DFT results

trigonal HfMo2O8 (hafnium molybdate) (P-3m1) was studied in HSE06, where its calculated VBM–CBM gap equals 4.79 eV.